Q: What does DD-RSH-CAM give for Zr_Y in AgYTe2 (space group P-421m)?
A: The (0/+1) level relative to the valence band maximum is 0.75 eV, the (0/+1) level's depth below the conduction band minimum is 0.76 eV, the (−1/0) level relative to the valence band maximum is 1.48 eV and the (−1/0) level's depth below the conduction band minimum is 0.04 eV.

Q: What does r2SCAN meta-GGA give for the (110) surface of Mg2Ir5GaB2 (space group P4/mbm) (ending in half a plane of Ga over MgIr2)?
A: The azimuthally averaged tensile surface stress is 2.7 N/m.

Q: What does r²SCAN with HSE06 band edges give for Vac_B in dolomite-type MgSnB2O6 (at the chemical potential limit most favorable to the defect)?
A: The defect formation enthalpy with the Fermi energy at midgap is 5.13 eV.

Q: What does r²SCAN with HSE06 band edges give for H_i in defect chalcopyrite zinc thiogallate (space group I-4) (at the chemical potential limit most favorable to the defect)?
A: The defect formation energy ΔH_D,q (q = +1, E_F = E_V) is -0.46 eV and the defect formation energy ΔH_D,q (q = -1, E_F = E_V) is 4.64 eV.